Hf2N2S [P-3m1] by DFT-PBEsol => mean atomic volume 13.9 A^3/atom
Nb3Hg [Pm-3n, No. 223] by SevenNet-0 (machine-learned potential) => mean atomic volume 18.7 A^3/atom